non-crystalline SiO2 bearing 4.1 surface OH groups per nm², reaction (O)2SiH(NMe2)* + H2O → (O)2SiH(OH)* + HNMe2 (co-reactant's ligand exchange; following O-H* + SiH(NMe2)3 → O-SiH(NMe2)2* + HNMe2 and then O-H* + O-SiH(NMe2)2* → (O)2SiH(NMe2)* + HNMe2; the grafted Si is bonded to two O of the surface), simulation box cross-sectional area: 1.45 nm2 / r2SCAN+rVV10 (remark: not checked against measurements; one patch of a glass that a learned potential made) / adsorption energy before reaction (negative if bound) -0.59 eV / reaction energy (from the separated reactants to the separated products) -0.39 eV / reaction energy (from the separated reactants to the separated products, at the best site found) -0.48 eV / reaction energy (from the separated reactants to the adsorbed products, before desorption) -1.13 eV / desorption energy of the gaseous product 0.74 eV
clean MgO(100), ligand transfer O* + TiF4 → O-TiF3* + F*, which hands F to a top Mg atom (originally bonded to 5 O), periodic surface cell, 1.41 nm² in area / rev-vdW-DF2//r2SCAN+rVV10 (remark: not checked against measurements) / adsorption energy before reaction (negative if bound) -1.93 eV / reaction energy (from the separated reactants to the product) 0.12 eV
pristine AlAs(110), reaction H2S(g) → SH* + H* (dissociative adsorption; SH goes to the Al atom and H to the As atom) at two bonded surface atoms (bare Al and bare As), simulation box cross-sectional area: 1.36 nm2 / HSE06-D3(BJ)//r2SCAN+rVV10 (remark: not checked against measurements) / adsorption energy before reaction (negative if bound) -1.18 eV / reaction energy (from the separated reactants to the product) -1.38 eV
clean Si(111)-2×2 with adatoms, reaction SnCl4(g) → SnCl3* + Cl* (dissociative adsorption; SnCl3 goes to the Si rest atom and Cl to the Si adatom) at an adatom and the nearest rest atom (bare Si and bare Si), 1.54 nm² cell / r2SCAN+rVV10 (remark: not checked against measurements) / adsorption energy before reaction (negative if bound) -1.55 eV / reaction energy (from the separated reactants to the product) -3.09 eV
otherwise H-covered GaN(0001), reaction Zn(C2H5)2(g) + NH2* → NH(ZnC2H5)* + C2H6(g) (exchange with a surface group; the two bonds swap partners) at a surface Ga atom, H on three top atoms in four, a neighbouring Ga bears H, 1.05 nm² cell / ωB97M-V//r2SCAN+rVV10 (remark: not checked against measurements; the surface rearranged as it relaxed) / adsorption energy before reaction (negative if bound) -0.80 eV / reaction energy (from the separated reactants to the separated products) -0.68 eV / reaction energy (from the separated reactants to the adsorbed products, before desorption) -1.25 eV / desorption energy of the gaseous product 0.57 eV
HfF4(100), ligand transfer F* + HI → I* + HF, which hands I to a top Hf atom (originally bonded to 6 F), periodic surface cell, 1.52 nm² in area / ωB97M-V//r2SCAN+rVV10 (remark: not checked against measurements) / adsorption energy before reaction (negative if bound) -0.66 eV / reaction energy (from the separated reactants to the separated products) 0.38 eV / reaction energy (from the separated reactants to the adsorbed products, before desorption) -0.11 eV / desorption energy of the gaseous product 0.49 eV
α-Al2O3 (0001), clean surface, etch step NF3(g) → F (on 1 Al) + NF2 (on 1 O), with the surface's O-Al and O-Al formed (NF3 breaking its N-F bond), periodic surface cell, 1.37 nm² in area / HSE06-D3(BJ)//r2SCAN+rVV10 (remark: not checked against measurements) / adsorption energy before reaction (negative if bound) -0.56 eV / reaction energy (from the separated reactants to the product) -1.86 eV / energy of the same dissociation (from the separated reactants to its lowest product found, which may be bonded otherwise than in the equation) -2.08 eV
β-Si3N4(0001) slab covered with 6.0 F/nm² and 6.0 NH/nm², etch step (*N)2SiF2 + CH3F(g) → (*N)SiF3 + *N(CH3) (CH3F breaking the Si-N back bond; once the site has reacted with 1 HF; the site also has a dative bond to *NH2), simulation box with 1.50 nm² in-plane area / r2SCAN+rVV10 (remark: not checked against measurements) / adsorption energy before reaction (negative if bound) -0.30 eV / reaction energy (from the separated reactants to the product) 0.15 eV
clean (110) surface of GaSb, reaction AsH2C(CH3)3(g) → AsHC(CH3)3* + H* (dissociative adsorption; AsHC(CH3)3 goes to the Ga atom and H to the Sb atom) at two bonded surface atoms (bare Ga and bare Sb), slab model with a 1.58 nm² lateral cell / HSE06-D3(BJ)//r2SCAN+rVV10 (remark: not checked against measurements) / adsorption energy before reaction (negative if bound) -1.25 eV / reaction energy (from the separated reactants to the product) -0.92 eV
H/Ge(111) at a coverage of one H on every top-layer Ge atom, etch step (*Ge)SiH2Cl + HCl(g) → *GeH + SiH2Cl2(g) (HCl breaking the last Si-Ge back bond), simulation box with 1.25 nm² in-plane area / HSE06-D3(BJ)//r2SCAN+rVV10 with a CCSD(T) cluster correction (remark: not checked against measurements) / adsorption energy before reaction (negative if bound) -0.20 eV / reaction energy (from the separated reactants to the separated products) -0.39 eV / reaction energy (from the separated reactants to the adsorbed products, before desorption) -0.69 eV / desorption energy of the gaseous product 0.30 eV
H-passivated Ge(001)-(2×1), reaction Si3H8(g) + H* → Si2H5* + SiH4(g) (exchange with a surface group; the molecule's Si atom gives one of its own H atoms to the leaving group, and takes the surface's) at a surface Sn atom next to Ge, slab model with a 2.56 nm² lateral cell / rev-vdW-DF2//r2SCAN+rVV10 (remark: not checked against measurements) / adsorption energy before reaction (negative if bound) -0.43 eV / reaction energy (from the separated reactants to the separated products) -0.58 eV / reaction energy (from the separated reactants to the adsorbed products, before desorption) -0.75 eV / desorption energy of the gaseous product 0.18 eV
pristine Co(0001) surface, reaction Cu(acac)2 → Cu(acac)* + acac* (dissociative adsorption), slab model with a 0.84 nm² lateral cell / rev-vdW-DF2//r2SCAN+rVV10 (remark: not checked against measurements; a bond of the adsorbed molecule has already changed) / adsorption energy before reaction (negative if bound) -2.13 eV
β-ZrF4(100) surface, ligand transfer F* + Zn(CH3)2 → CH3* + ZnF(CH3), which hands CH3 to a top Zr atom (originally bonded to 6 F), periodic surface cell, 1.54 nm² in area / rev-vdW-DF2//r2SCAN+rVV10 (remark: not checked against measurements) / adsorption energy before reaction (negative if bound) -0.35 eV / reaction energy (from the separated reactants to the separated products) 1.26 eV / reaction energy (from the separated reactants to the adsorbed products, before desorption) -0.30 eV / desorption energy of the gaseous product 1.56 eV
bare WO3(001) slab of the monoclinic polymorph, reaction H2 → H* + H* (dissociative adsorption), slab model with a 1.08 nm² lateral cell / RPBE//r2SCAN+rVV10 (remark: not checked against measurements) / adsorption energy before reaction (negative if bound) 0.09 eV / reaction energy (from the separated reactants to the product) 1.44 eV
(110) surface of diamond covered with hydrogen except at the reaction site, reaction C2H4(g) → C2H4* (addition to dangling bonds; one C atom bonds to the bare site) at a bare C atom, with an H-terminated C neighbour, 1.07 nm² supercell / r2SCAN+rVV10 (remark: not checked against measurements) / adsorption energy before reaction (negative if bound) -0.22 eV / reaction energy (from the separated reactants to the product) -0.06 eV
InN(0001):H, reaction Zn(C2H5)2(g) + H* → ZnC2H5* + C2H6(g) (exchange with a surface group; the molecule's C atom bonds to the surface group's H atom, and the rest of the molecule stays on the surface) at a surface In atom, H adatoms at 0.75 per surface atom, 1.30 nm² cell / RPBE//r2SCAN+rVV10 (remark: not checked against measurements) / adsorption energy before reaction (negative if bound) 0.07 eV / reaction energy (from the separated reactants to the separated products) -1.14 eV